Calculated properties

Crystal, System, Theory, Remark, Result
β-Si3N4(0001) with respective NH2 and NH surface densities of 6.0 and 6.0 nm⁻², "reaction N-Ti(NH2)(NMe2)2* + NH3 → N-Ti(NH2)2(NMe2)* + HNMe2 (co-reactant's ligand exchange; following N-H* + Ti(NMe2)4 → N-Ti(NMe2)3* + HNMe2 and then N-Ti(NMe2)3* + NH3 → N-Ti(NH2)(NMe2)2* + HNMe2; the grafted Ti is bonded to one NH of the surface), slab area 1.50 nm² per cell", transition-state theory on HSE06-D3(BJ)//r²SCAN+rVV10 with a ωB97M-V cluster correction, r2SCAN+rVV10 missed its lab check on barriers, "log10 of the rate constant of crossing the barrier in s⁻¹ (from the adsorbed state, 300 °C) 3.7; log10 of the rate constant of crossing the barrier in s⁻¹ (from the adsorbed state, 400 °C) 4.9"
(101)-oriented alpha-cristobalite SiO2 with a silanol number of 4.9 OH/nm2 (all single silanols), "reaction O-GaMe2* + Me2NNH2 → O-GaMe(NHNMe2)* + CH4 (co-reactant's ligand exchange; following O-H* + GaMe3 → O-GaMe2* + CH4; the grafted Ga is bonded to one O and one OH of the surface), slab area 1.63 nm² per cell", transition-state theory on rev-vdW-DF2//r²SCAN+rVV10, r2SCAN+rVV10 missed its lab check on barriers, "log10 of the rate constant of crossing the barrier in s⁻¹ (from the adsorbed state, 100 °C) -2.6; log10 of the rate constant of crossing the barrier in s⁻¹ (from the adsorbed state, 200 °C) 0.4; log10 of the rate constant of crossing the barrier in s⁻¹ (from the adsorbed state, 300 °C) 2.4; log10 of the rate constant of crossing the barrier in s⁻¹ (from the adsorbed state, 400 °C) 3.7"